{"compound": "Bi2TiWO8", "space_group": "C2", "method": "PET-OMat-S+D3(BJ) (machine-learned potential)", "frequency of the lowest Γ-point optical mode (negative values denote imaginary frequencies) [cm-1]": 76.61}
{"compound": "magnesium cadmium zinc oxide MgCd2Zn3O6", "space_group": "#146", "method": "PBEsol", "harmonic mean of the directional hole effective masses [m₀]": 0.323}